Calculated properties

At the optB88-vdW//r2SCAN+rVV10 level, bis(cyclopentadienyl)dihydridomolybdenum adsorbed on a full inhibitor layer of bis(dimethylamino)dimethylsilane (bound by SiMe2(NMe2)2 → SiC4H12N* + C2H6N*; 1.3 per nm²), less one molecule per cell, on bare (110) face of tungsten (simulation cell cross-section 1.48 nm²) (remark: not checked against measurements) shows an adsorption energy for molecular (undissociated) adsorption, negative if favourable of -3.87 eV.
According to r2SCAN+rVV10, tetrakis(ethylmethylamido)hafnium adsorbed on a full inhibitor layer of butylphosphonic acid (bound by BuPO3H2 + OH* → PC4H10O3* + H2O; 3.3 per nm²), less one molecule per cell, on amorphous HfO$_2$ with 6.7 OH/nm² (simulation cell cross-section 1.19 nm²) (remark: not checked against measurements; one patch of a glass that a learned potential made) has an adsorption energy for molecular (undissociated) adsorption, negative if favourable of -1.33 eV.
According to r2SCAN+rVV10, tetrakis(tert-butoxo)hafnium adsorbed on a full inhibitor layer of butanal (bound by butanal → C4H7O* + ½ H2; 3.8 per nm²) on bare (0001) face of ruthenium (simulation cell cross-section 1.57 nm²) (remark: not checked against measurements) has an adsorption energy for molecular (undissociated) adsorption, negative if favourable of -1.11 eV.
At the ωB97M-V//r2SCAN+rVV10 level, tetrakis(dimethylamido)hafnium adsorbed on a full inhibitor layer of acetic acid (bound by AcOH + OH* → C2H3O2* + H2O; 5.4 per nm²), less one molecule per cell, on amorphous Al2O3 with 7.2 OH per nm² (1.11 nm² cell) (remark: not checked against measurements; one patch of a glass that a learned potential made; the reference layer relaxed to a lower form; the slab has a lower form) shows an adsorption energy for molecular (undissociated) adsorption, negative if favourable of -1.10 eV.
At the HSE06-D3(BJ)//r2SCAN+rVV10 level, RuO4 adsorbed on a full inhibitor layer of hexafluoroacetylacetone (enol) (bound by Hhfac + NH2* → C5HO2F6* + NH3; 1.7 per nm²) on a-Si$_3$N$_4$ with 4.3 NH$_2$/nm² and 4.3 NH/nm² (simulation cell cross-section 1.16 nm²) (remark: not checked against measurements; one patch of a glass that a learned potential made; the slab has a lower form) shows an adsorption energy for molecular (undissociated) adsorption, negative if favourable of -0.37 eV.
According to r2SCAN+rVV10, Mo(CO)6 adsorbed on a full inhibitor layer of (dimethylamino)trimethylsilane (bound by SiMe3(NMe2) + H* → SiC3H9* + C2H7N; 2.8 per nm²), less one molecule per cell, on amorphous SiO2 with 4.1 OH per nm² (1.45 nm² cell) (remark: not checked against measurements; one patch of a glass that a learned potential made; the slab has a lower form) has an adsorption energy for molecular (undissociated) adsorption, negative if favourable of -0.60 eV.
According to rev-vdW-DF2//r2SCAN+rVV10, bis(ethylcyclopentadienyl)ruthenium adsorbed on a full inhibitor layer of acetylacetone (enol) (bound by Hacac → C5H7O2* + ½ H2; 3.3 per nm²) on bare (110) face of molybdenum (simulation cell cross-section 1.54 nm²) (remark: not checked against measurements) has an adsorption energy for molecular (undissociated) adsorption, negative if favourable of -0.57 eV.
According to rev-vdW-DF2//r2SCAN+rVV10, bis(ethylcyclopentadienyl)ruthenium adsorbed on a full inhibitor layer of butylamine (bound by BuNH2 → C4H10N* + ½ H2; 6.1 per nm²), less one molecule per cell, on bare Cu(111) (1.48 nm² cell) (remark: not checked against measurements) has an adsorption energy for molecular (undissociated) adsorption, negative if favourable of -0.67 eV.